Task: estimate the DFT (PBE) result for tetragonal HfPd2 [I4/mmm] (+2.4% (001) biaxial strain).
Answer: density of states within about 0.2 eV of the Fermi level 0.600 states/eV per atom, mean Fermi velocity 4.226 10⁵ m/s, energy relative to the unstrained cell 13.75 meV/atom and mean in-plane stress, positive in tension 5.520 GPa

Task: estimate the PET-MAD-S 1.6 (machine-learned potential) result for rhombohedral TaWCN [R3m].
Answer: formation energy -0.44 eV per atom